At the optB88-vdW//r2SCAN+rVV10 level, the reaction Mo(CO)6 → Mo(CO)5* + CO at a full inhibitor layer of benzenethiol (bound by PhSH + NH2* → C6H5S* + NH3; 3.4 per nm²), less one molecule per cell, on amorphous Si3N4 with 4.3 NH2 and 4.3 NH per nm² (1.16 nm² cell) (remark: not checked against measurements; an unconfirmed saddle; its edge-sharing tetrahedra may be unusually reactive; one patch of a glass that a learned potential made; the slab has a lower form) shows a TS energy relative to separated reactants of 0.69 eV, an E<sub>a</sub> from the adsorbed state of 1.36 eV and a ΔE<sub>TS</sub>, inhibited minus uninhibited surface, each at its best site of 0.26 eV. According to optB88-vdW//r2SCAN+rVV10, the reaction O-H* + Zr(NMe2)4 → O-Zr(NMe2)3* + HNMe2 (Zr(NMe2)4 = tetrakis(dimethylamido)zirconium) on amorphous Al<sub>2</sub>O<sub>3</sub> with 7.2 OH/nm² (1.11 nm² surface unit cell) (remark: r2SCAN+rVV10 missed its lab check on barriers; crowded by its periodic images; one patch of a glass that a learned potential made; the slab has a lower form) has a TS energy relative to separated reactants of -2.04 eV. According to rev-vdW-DF2//r2SCAN+rVV10, the reaction [C5H7O2]* + Hf(NEtMe)4 → NEtMe* + [C5H7O2]Hf(NEtMe)3* (Hf(NEtMe)4 = tetrakis(ethylmethylamido)hafnium) at a full inhibitor layer of acetylacetone (enol) (bound by Hacac → C5H7O2* + ½ H2; 2.7 per nm²) on clean Cu(111) (1.48 nm² surface unit cell) (remark: not checked against measurements; from a constrained structure, not a true saddle) has a TS energy relative to separated reactants of 0.07 eV and an E<sub>a</sub> from the adsorbed state of 0.98 eV. According to optB88-vdW//r2SCAN+rVV10, the reaction O-H* + WF6 → O-WF5* + HF at a full inhibitor layer of acetic acid (bound by AcOH + OH* → C2H3O2* + H2O; 3.4 per nm²) on amorphous SiO2 with 4.1 OH per nm² (1.45 nm² cell) (remark: not checked against measurements; one patch of a glass that a learned potential made; the slab has a lower form) has a TS energy relative to separated reactants of 1.40 eV, an E<sub>a</sub> from the adsorbed state of 1.91 eV, a ΔE<sub>TS</sub>, inhibited minus uninhibited surface, each at its best site of 1.29 eV, a ΔE<sub>rxn</sub> (separated reactants → adsorbed products) of 0.50 eV and an E(separated products) − E(separated reactants) of 0.76 eV.